Computed values

r2SCAN run on In3Al2PAs4 in Imm2 finished: volume per atom = 25.5 A^3/atom